Computed values

compound	space group	system	method	remark	result
Ga2NAs	P3m1	-1% biaxial strain parallel to (10-10)	PBE	-	D(E) averaged from about 0.2 eV below to about 0.2 eV above E_F 0.139 states/eV per atom; energy relative to the unstrained structure 1.857 meV per atom; average in-plane stress (tensile positive) -1.657 GPa
SrCaTa2O6	P4/mmm	at 8 GPa	PBEsol+D3(BJ)-ATM	doubtful	D(E) averaged from about 0.2 eV below to about 0.2 eV above E_F 0.224 states/eV per atom
NbPtTe4	P2/m	at 4.5 GPa	LDA	-	D(E) averaged from about 0.2 eV below to about 0.2 eV above E_F 0.643 states/eV per atom
AgY2Ge2	P4/mbm	-	r2SCAN	-	D(E) averaged from about 0.2 eV below to about 0.2 eV above E_F 0.463 states/eV per atom
CoNiGeSi	P4mm	at the lattice parameters of PtNiGeSi	WC	-	D(E) averaged from about 0.2 eV below to about 0.2 eV above E_F 0.600 states/eV per atom; mean Fermi speed 2.746 10⁵ m/s; largest on-site spin moment 0.320 Bohr magnetons
rock salt AlAs	-	-	optB88-vdW	-	D(E) averaged from about 0.2 eV below to about 0.2 eV above E_F 0.434 states/eV per atom; mean Fermi speed 7.134 10⁵ m/s
diamond-cubic Ge	-	-	LDA	-	D(E) averaged from about 0.2 eV below to about 0.2 eV above E_F 0.025 states/eV per atom
Sn2Ge5Si	P3m1	+3.6% [0001]/[11-20] shear strain	r2SCAN	-	D(E) averaged from about 0.2 eV below to about 0.2 eV above E_F 0.076 states/eV per atom; energy relative to the unstrained structure 3.638 meV per atom; shear stress 1.270 GPa